Crystal  Symmetry  Case  experimental value  Method  Work function Φ [eV]
orthorhombic PtSi(110) surface  Pnma  film 6.1 angstroms in thickness  PtSi (Pnma): work function = 4.97 eV  r²SCAN+SOC  4.94